DFT results

previously adsorbate-free (110) face of rutile-structure GeO₂ loaded with 8.4 HF per square nanometer, removal of one surface atom as GeF4(g), 1.07 nm² slab cell
functional: rev-vdW-DF2//r2SCAN+rVV10
remark: not checked against measurements; an upper bound; sensitive to the slab's thickness
E_rem, lowest value among the sites found, any ligands sourced from the surface: 2.59 eV

initially bare Rh(111), after adsorbing 12.1 Br per nm², removal of one surface atom as RhBr3(g), 0.75 nm² cell
functional: rev-vdW-DF2//r2SCAN+rVV10
remark: not checked against measurements; a rebuilt layer, which a real surface needn't reach; an upper bound; r2SCAN+rVV10's magnetism here may be an artefact
E_rem, lowest value among the sites found, any ligands sourced from the surface: 2.58 eV

(0001̄) face of 4H-SiC with one H on each top C atom, after adsorbing 1.0 O atoms per nm², removal of one surface atom as Si(g), 0.98 nm² slab cell
functional: RPBE//r2SCAN+rVV10
remark: not checked against measurements; a rebuilt layer, which a real surface needn't reach; an upper bound; on the hexagonally stacked one of this polytype's two terraces
E_rem, lowest value among the sites found, any ligands sourced from the surface: 7.70 eV

rearranged, initially bare monoclinic ZrO₂(001) surface at an adsorbed HF coverage of 11.2 nm⁻², removal of one surface atom as H2O(g), 1.07 nm² slab cell
functional: RPBE//r2SCAN+rVV10
remark: not checked against measurements; a rebuilt layer, which a real surface needn't reach; an upper bound
E_rem, lowest value among the sites found, any ligands sourced from the surface: 0.17 eV

initially clean ZrN(100) after adsorption of 4.8 S atoms per nm², removal of one surface atom as Zr(g), 0.84 nm² slab cell
functional: RPBE//r2SCAN+rVV10
remark: not checked against measurements; a rebuilt layer, which a real surface needn't reach; an upper bound
E_rem, lowest value among the sites found, any ligands sourced from the surface: 7.94 eV

initially bare monoclinic WO3(001), after replacing 3.7 O per nm² by 2 F each, removal of one surface atom as WO2F2(g), 1.08 nm² cell
functional: RPBE//r2SCAN+rVV10
remark: not checked against measurements; a rebuilt layer, which a real surface needn't reach; an upper bound
E_rem, lowest value among the sites found, any ligands sourced from the surface: 0.96 eV

HBr/a-InGaZnO₄ (coverage 7.7 nm⁻², clean starting surface), removal of one surface atom as GaBr3(g), 1.16 nm² slab cell
functional: rev-vdW-DF2//r2SCAN+rVV10
remark: not checked against measurements; a rebuilt layer, which a real surface needn't reach; an upper bound; one patch of a glass that a learned potential made
E_rem, lowest value among the sites found, any ligands sourced from the surface: 4.10 eV

diamond(100)-(2×1), with one H on each dimer atom, after adsorbing 1.0 HF per nm², removal of one surface atom as CH2(g), 1.01 nm² cell
functional: rev-vdW-DF2//r2SCAN+rVV10
remark: not checked against measurements; a rebuilt layer, which a real surface needn't reach; an upper bound
E_rem, lowest value among the sites found, any ligands sourced from the surface: 5.96 eV

Cl-covered buckled-dimer Si₀.₅Ge₀.₅(100)-p(2×2) (6.5 Cl per nm², starting from the bare surface), removal of one surface atom as SiCl(g), 1.23 nm² slab cell
functional: RPBE//r2SCAN+rVV10
remark: not checked against measurements; an upper bound; one random arrangement of the alloy
E_rem, lowest value among the sites found, any ligands sourced from the surface: 4.17 eV

initially bare Ru(10-10), after adsorbing 13.1 H per nm², removal of one surface atom as Ru(g), 0.92 nm² cell
functional: rev-vdW-DF2//r2SCAN+rVV10
remark: not checked against measurements; an upper bound; r2SCAN+rVV10's magnetism here may be an artefact
E_rem, lowest value among the sites found, any ligands sourced from the surface: 8.34 eV

Ge(111), with one H on each top Ge atom, after adsorbing 21.7 O per nm², removal of one surface atom as Ge(g), 1.25 nm² cell
functional: RPBE//r2SCAN+rVV10
remark: not checked against measurements; a rebuilt layer, which a real surface needn't reach; an upper bound
E_rem, lowest value among the sites found, any ligands sourced from the surface: 4.26 eV

Si(111), with one OH on each top Si atom, after replacing 7.8 OH per nm² by Cl, removal of one surface atom as SiCl2(g), 1.15 nm² cell
functional: rev-vdW-DF2//r2SCAN+rVV10
remark: not checked against measurements; an upper bound; its electronic state is in doubt
E_rem, lowest value among the sites found, any ligands sourced from the surface: 5.12 eV